compound  system  theory  remark  result
AB-type thermal ALD process (A = [RhCl(PF₃)₂]2, B = Si₂H₆) for RhSi on Si-terminated RhSi(011) in the MnP structure (lattice constants b < a < c)  doses: 10 Pa for 2 s then 100 Pa for 10 s, with 5 s purges  a mean-field microkinetic model on optB88-vdW//rev-vdW-DF2 (worse than guessing on published processes)  this model missed its lab check; growth from the precursor alone may be false; some by-products' volatility is assumed; saturation is unsure, as dense layers rebuild the surface; self-limited growth, with solid SiP favoured  net Rh growth per cycle (300 °C) 3.4 atoms/nm²; net Si growth per cycle (300 °C) 4.5 atoms/nm²
thermally driven ALD of rhodium on the (111) face of Rh from successive pulses of Rh(C5H7O2)(CO)$_2$, O$_2$ and NH$_3$  doses: 10 Pa for 2 s then 100 Pa for 10 s then 100 Pa for 10 s, with 5 s purges, acac: acetylacetonate  a mean-field microkinetic model on r2SCAN+rVV10//rev-vdW-DF2 (worse than guessing on published processes)  this model missed its lab check; depends on steps whose barriers are unknown; the model has no sink for the precursor's carbon, so any that stays limits growth; the slab's lower magnetic state isn't used; self-limited growth  net Rh growth per cycle (200 °C) 3.9 atoms/nm²; net Rh growth per cycle (300 °C) 4.8 atoms/nm²